| compound | system | method | remark | result |
|---|---|---|---|---|
| hydroxylated rutile SnO2(110), with 4.7 terminal OH and 4.7 bridging OH per nm² | reaction OH* + H2S → SH* + H2O (surface group's replacement), 1.29 nm² cell | r2SCAN+rVV10 | not checked against measurements; sensitive to the slab's thickness | E$_{a}$ (relative to the adsorbed state) 1.14 eV; transition state energy with respect to the isolated reactants 0.76 eV; energy barrier of the reverse surface reaction, from adsorbed products 1.24 eV |
| α-cristobalite SiO2(101) with 4.9 single silanols per nm² | reaction O-SiH3* + tBuOH → O-SiH2(OtBu)* + H2 (co-reactant's ligand exchange; following O-H* + SiH3(NiPr2) → O-SiH3* + HNiPr2; the grafted Si is bonded to one O of the surface), 1.63 nm² cell | HSE06-D3(BJ)//r2SCAN+rVV10 | r2SCAN+rVV10 missed its lab check on barriers; a higher saddle may lie on the way | forward barrier from the adsorbed state 1.64 eV; E$_{TS}$ relative to the separated reactants 0.68 eV; reverse energy barrier from the product state before desorption 2.00 eV |
| otherwise clean AlAs(110) surface | reaction Cl* + H* → HCl(g) (recombinative desorption) at two bonded surface atoms (Al-Cl and As-H), 1.36 nm² cell | r2SCAN+rVV10 | this method missed its lab check on barriers | energy barrier 1.51 eV; reverse energy barrier from the product state before desorption 0.13 eV; overall ΔE‡ including the desorption step (greatest rise from any state to any that follows it) 1.82 eV |
| β-phase ZrF$_{4}$(100) with a single added ZrF$_{4}$ unit | ligand transfer F* + SnCl4 → Cl* + SnFCl3, which hands Cl to the added Zr atom (originally bonded to 6 F), 1.54 nm² cell | ωB97M-V//r2SCAN+rVV10 | r2SCAN+rVV10 missed its lab check on barriers; a higher saddle may lie on the way; the saddle may be that of another motion | activation energy E$_{a}$, referenced to the adsorbed state 0.31 eV; TS energy relative to separated reactants -0.52 eV; transition-state energy relative to the adsorbed products 0.04 eV; E$_{a}$,overall (largest rise from any state to a later one, incl. desorption) 1.48 eV |
| otherwise H-covered Si(001)-2×1 | reaction Si3H8(g) → Si3H7* + H* (dissociative adsorption) at neighbouring atoms of two dimers in one row (bare Si and bare Si), 2.36 nm² cell | HSE06-D3(BJ)//r2SCAN+rVV10 | r2SCAN+rVV10 missed its lab check on barriers | E$_{a}$ (relative to the adsorbed state) 0.19 eV; transition state energy with respect to the isolated reactants -0.70 eV; reverse activation barrier E$_{a}$(rev) 2.20 eV; overall reaction barrier, maximum energy rise from any state to a subsequent state 0.19 eV |
| Si$_{0.5}$Ge$_{0.5}$(100) surface with OH on the Si atom and H on the Ge atom of every dimer, on alternating sides of the dimer row | etch step (*Ge)(*GeH)(*Si)Si(OH) + HF(g) + HF(g) → (*Ge)(*Si)SiF(OH) + *GeH2 + HF(g) (HF breaking the Si-Ge dimer bond, with a second HF as the proton's relay), at the Si that starts bonded to O at 1.66, Si at 2.36, Ge at 2.40 and Ge at 2.46 Å, whose 2.46 Å bond breaks, 1.22 nm² cell | HSE06-D3(BJ)//r2SCAN+rVV10 | r2SCAN+rVV10 missed its lab check on barriers; a higher saddle may lie on the way; one random arrangement of the alloy | forward barrier from the adsorbed state 1.73 eV |
| β-Si$_{3}$N$_{4}$(0001) with a NH$_{2}$ coverage of 6.0 nm⁻² and a NH coverage of 6.0 nm⁻² | etch step (*N)2(*NH)Si(NH2) + HF(g) + HF(g) → (*N)2(*NH)SiF + HF(g) + NH3(g) (HF replacing NH2, with a second HF as the proton's relay), 1.50 nm² cell | HSE06-D3(BJ)//r2SCAN+rVV10 | r2SCAN+rVV10 missed its lab check on barriers; a higher saddle may lie on the way; the saddle covers only a later part of the step | activation energy E$_{a}$, referenced to the adsorbed state 1.21 eV |
| clean platinum (111) surface | reaction AlHMe2 → AlMe2* + H* (dissociative adsorption), 1.07 nm² cell | r2SCAN+rVV10 | this method missed its lab check on barriers; a lower path may exist; no saddle was found | ΔE‡ (from the start of the path) 0.00 eV |
| amorphous Ta2O5 | reaction Ta-O + CH3OH → Ta-OCH3 + H-O of one molecule with one Ta-O bond, at one 2.03 Å bond picked as typical, with the attacked Ta bonded to 6 O, and the leaving O to 3 Ta at angles of 130° and 135° to the bond | r2SCAN on r2SCAN+rVV10 geometries | barely checked against measurements; a learned potential made the glass; other bonds change too; probably about 0.2 eV too low, to judge by coupled cluster on molecules; the search is unsure in glasses with a metal; includes the molecule's move from another atom, where it may react more easily; the attacked bond doesn't fully break | barrier to reaction from the molecule's energetically most favourable state beside the bond 1.69 eV |
| a-Al$_{3}$O$_{3}$N | reaction Al-O + NH3 → Al-NH2 + H-O of one molecule with one Al-O bond, at one 1.98 Å bond picked for a low transition state, with the attacked Al bonded to 4 O and 1 N, and the leaving O to 3 Al at angles of 89° and 138° to the bond | r2SCAN+rVV10 | barely checked against measurements; a learned potential made the glass; other bonds change too; probably about 0.2 eV too low, to judge by coupled cluster on molecules; the search is unsure in glasses with a metal; includes the molecule's move from another atom, where it may react more easily; the attacked bond doesn't fully break; a higher saddle may lie on the way | barrier to reaction from the molecule's energetically most favourable state beside the bond 0.59 eV |
| clean tantalum (110) surface | reaction NMe2* + H* → HNMe2 (ligand's removal by adsorbed hydrogen; following HNMe2 → NMe2* + H*), 1.23 nm² cell | r2SCAN+rVV10 | not checked against measurements | reaction barrier 1.99 eV; energy barrier of the reverse surface reaction, from adsorbed products 0.72 eV; E$_{a}$,overall incl. desorption (largest energy increase from any state to a later one) 2.71 eV |
| Ge(001)-(2×1)-H surface | reaction SiH2Cl2(g) + H* → SiHCl2* + H2(g) (exchange with a surface group; the two bonds swap partners) at a surface Sn atom next to Ge, 2.56 nm² cell | RPBE//r2SCAN+rVV10 | not checked against measurements; a lower path may exist | E$_{a}$ (relative to the adsorbed state) 2.07 eV; transition state energy with respect to the isolated reactants 2.32 eV; energy barrier of the reverse surface reaction, from adsorbed products 2.33 eV; E$_{a}$,overall incl. desorption (largest energy increase from any state to a later one) 2.32 eV |
| clean InAs(110) | reaction H2Se(g) → SeH* + H* (dissociative adsorption; SeH goes to the In atom and H to the As atom) at two bonded surface atoms (bare In and bare As), 1.57 nm² cell | RPBE//r2SCAN+rVV10 | r2SCAN+rVV10 missed its lab check on barriers | E$_{a}$ (relative to the adsorbed state) 0.72 eV; transition state energy with respect to the isolated reactants 0.45 eV; reverse activation barrier E$_{a}$(rev) 0.95 eV |
| otherwise clean AlSb(110) | reaction AsH3(g) + Cl* → AsH2* + HCl(g) (exchange with a surface group; the molecule's H atom bonds to the surface group's Cl atom, and the rest of the molecule stays on the surface) at a surface Al atom, a neighbouring Sb bears H, 1.61 nm² cell | rev-vdW-DF2//r2SCAN+rVV10 | not checked against measurements; a lower path may exist; no saddle was found; the barrier may be largely the molecule's release from another site | E$_{a}$ (relative to the adsorbed state) 1.96 eV |
| clean InSb(110) | reaction PH2C(CH3)3(g) → PHC(CH3)3* + H* (dissociative adsorption; PHC(CH3)3 goes to the In atom and H to the Sb atom) at two bonded surface atoms (bare In and bare Sb), 1.80 nm² cell | r2SCAN+rVV10 | this method missed its lab check on barriers | E$_{a}$ (relative to the adsorbed state) 1.61 eV; transition state energy with respect to the isolated reactants 0.56 eV; reverse activation barrier E$_{a}$(rev) 0.85 eV |
| hydroxylated monoclinic ZrO$_{2}$ ($\bar{1}$11) with terminal OH, bridging OH and H$_{2}$O densities of 2.3, 2.3 and 2.3 nm⁻² respectively | reaction O-H* + ZnEt2 → O-ZnEt* + C2H6 (first ligand exchange), 1.33 nm² cell | r2SCAN+rVV10 | this method missed its lab check on barriers; other bonds change too | E$_{a}$ (relative to the adsorbed state) 0.53 eV; transition state energy with respect to the isolated reactants -0.56 eV; energy barrier of the reverse surface reaction, from adsorbed products 1.18 eV; E$_{a}$,overall incl. desorption (largest energy increase from any state to a later one) 0.53 eV |